DFT results

r²SCAN, from the Fermi surface predicts that GaCu₂Li (#225) has an average plasma frequency ωp of 8.89 eV.
DFT-r2SCAN predicts that Li2Zn2O3 (C2/m) has a calculated min. direct gap of 2.21 eV.
DFT-r2SCAN gives Ru2RhPt4H (I4/mmm) a volume per atom of 13.0 A^3/atom.
DFT-r2SCAN gives Hf₃GeO₈ (#121) a magnetization M of 0.00 Bohr magnetons per atom.